Calculated properties

At the ωB97M-V/SMD//B3LYP-D4 level, Si-N bond breaking by H2O (aqueous, Si3N4 cluster model SiF3-NHSi(OH)3) (associative reaction in pure water with 3 more waters included explicitly) (remark: this method missed its lab check; the change with temperature is unreliable; ωB97M-V's Si-N barriers are far below those from measured etch rates) shows a Gibbs energy barrier at 80 °C (largest rise from the reactants or any minimum reached first) of 27.4 kJ/mol, a log10 of the Eyring rate per bond in s⁻¹ (80 °C, in pure water) of 8.8, a Gibbs energy barrier at 160 °C (largest rise from the reactants or any minimum reached first) of 43.0 kJ/mol and a log10 of the Eyring rate per bond in s⁻¹ (160 °C, in pure water) of 7.8.
At the ωB97M-V/SMD//B3LYP-D4 level, the aqueous cleavage of the Si-Si bond of SiH(SiH3)F-SiH3 (a cluster model of silicon) by NH2O⁻ (3 further explicit waters, etchant at 1 mol/L, associative path) (remark: this method missed its lab check; the change with temperature is unreliable) shows a Gibbs energy barrier at 80 °C (largest rise from the reactants or any minimum reached first) of 53.4 kJ/mol and a log10 of the Eyring rate per bond in s⁻¹ (80 °C, 1 mol/L of etchant) of 5.0.
According to ωB97M-V/SMD//B3LYP-D4, the aqueous cleavage of the Si-O bond of Si(OH)3-OC(O)CH3 (a cluster model of deposited SiO2) by H3PO4 (3 further explicit waters, etchant at 1 mol/L, associative path) (remark: this method missed its lab check; the change with temperature is unreliable) has a Gibbs energy barrier at 80 °C (largest rise from the reactants or any minimum reached first) of 49.3 kJ/mol, a log10 of the Eyring rate per bond in s⁻¹ (80 °C, 1 mol/L of etchant) of 5.6, a Gibbs energy barrier at 160 °C (largest rise from the reactants or any minimum reached first) of 67.7 kJ/mol and a log10 of the Eyring rate per bond in s⁻¹ (160 °C, 1 mol/L of etchant) of 4.8.
According to ωB97M-V/SMD//B3LYP-D4, the aqueous cleavage of the Ge-Ge bond of Ge(OH)-Ge at a corner of a ten-atom cage cut from germanium and capped with H, as on a (111) face (a cluster model of germanium) by water (associative reaction in pure water with 3 more waters included explicitly) (remark: this method missed its lab check; the change with temperature is unreliable; ωB97M-V's barriers for Ge and SiGe are far above those from measured etch rates) has a Gibbs energy barrier at 80 °C (largest rise from the reactants or any minimum reached first) of 149.0 kJ/mol, a log10 of the Eyring rate per bond in s⁻¹ (80 °C, in pure water) of -9.2, a Gibbs energy barrier at 160 °C (largest rise from the reactants or any minimum reached first) of 163.0 kJ/mol and a log10 of the Eyring rate per bond in s⁻¹ (160 °C, in pure water) of -6.7.